Simulation summary

Formula & Space group & Case & experiment & Theory & Result \\
\hline
La2PdGa4Al3 & P-4m2 & - & - & r²SCAN & hyperbolic spectral bandwidth Δ(ħω) 0.00 eV; average interband dielectric loss factor ε″ over the 800–2500 nm band 46 \\
half-Heusler CoHfAs & - & - & - & r2SCAN+SOC & energy separation of the spin-split valence bands 6 meV; linear spin-splitting coefficient for holes 0.11 eV Å; SOC-induced conduction-band spin splitting 0.00 meV \\
Ni₄SrBaGe₂ & P6̄m2, no. 187 & - & - & r²SCAN & absorptive part of the interband relative permittivity at 0.5 eV 5.7; absorptive part of the interband relative permittivity at 0.75 eV 7.6; absorptive part of the interband relative permittivity at 1 eV 9.3; absorptive part of the interband relative permittivity at 1.25 eV 13; absorptive part of the interband relative permittivity at 1.5 eV 13; absorptive part of the interband relative permittivity at 2 eV 9.4 \\
HgTl₂TeSe & P2₁/m, no. 11 & - & - & r2SCAN+rVV10 & thallium 6s occupation number per atom 1.8; occupied Tl 6s band center relative to the valence band maximum -4.78 eV; thallium 6p occupation number per atom 1.1; mercury 5d occupation number per atom 9.9; occupied Hg 5d band center relative to the valence band maximum -6.99 eV; tellurium 5s occupation number per atom 1.8 \\
SnPbTe₂ & R3̄m, no. 166 & 119Sn Mössbauer spectroscopy & - & r2SCAN+rVV10 & Sn isomer shift δ (vs. CaSnO₃ or SnO₂) 3.58 mm/s; quadrupole splitting (QS) at the Sn site -0.03 mm/s; main component Vzz of the EFG tensor at Sn 0.34 ×10²¹ V/m²; Sn quadrupolar asymmetry parameter ηQ 0.00 \\
TaAu5 & P4/mmm & - & - & r²SCAN & reflectance at 450 nm 47 %; reflectance at 550 nm 58 %; reflectance at 633 nm 72 %; reflectance at 650 nm 73 % \\
HfRbH₂Cl₈ & P1̄, no. 2 & - & - & r2SCAN+rVV10 & energy above the hull (EAH) 92 meV atom⁻¹; energy of cohesion 3.36 eV/atom; crystal density 2.76 g/cm^3; heat of formation with spin-orbit effects included -1.473 eV/atom \\
CsCaNpBr6 & P-31c & - & - & r2SCAN+rVV10 shifted to the HSE06 gap & ordinary refractive index at 589 nm 1.70; refractive index along the c axis at 589 nm 1.68 \\
Cr₂MoV & F4̄3m, no. 216 & - & - & r²SCAN & color coordinate L* 82; redness (a*) 0.00; CIELAB b* (+ yellow, − blue) 1; CIELAB chroma C* 1 \\
Rb4AgF5 & I4 & - & - & r²SCAN & main component Vzz of the EFG tensor at Rb -3.41 ×10²¹ V/m²; Rb quadrupolar asymmetry parameter ηQ 0.91; Rb quadrupolar coupling magnitude 11.0 MHz; Rb NQR frequency ν_NQR (highest line) 6.22 MHz; main component Vzz of the EFG tensor at Ag 4.59 ×10²¹ V/m²; Ag quadrupolar asymmetry parameter ηQ 0.00 \\
Cu₂SrSe₂ & I4/mmm, no. 139 & - & - & HSE06 & theoretical energy gap 1.8 eV \\
Cu2MgGeTe4 & I-42m & - & - & r2SCAN+rVV10 & bulk-to-shear modulus ratio 2.46; vl 3.86 km s⁻¹; shear wave velocity 1.98 km s⁻¹; Debye sound velocity vD 2.22 km s⁻¹; θD 218 K; minimum phonon thermal conductivity 0.47 W/m-K \\
Tl2MgHfO6 & R3 & - & - & r2SCAN+SOC & r2SCAN band gap with spin-orbit coupling 1.46 eV \\
kotoite-type Mn₃B₂O₆ & - & - & Curie-Weiss temperature -185 K (kotoite, polycrystal, magnetic susceptibility) & r2SCAN+U & θCW -106 K \\
Ba₆Se₅ & C2/m, no. 12 & - & - & r2SCAN+rVV10 & number of interstitial electrons per formula unit 0.43 \\
Al₂ZnRh₄Sc & P4/mmm, no. 123 & - & - & r²SCAN & real permittivity ε′ at 633 nm 4.5; imaginary relative permittivity (2nk) at 633 nm 18 \\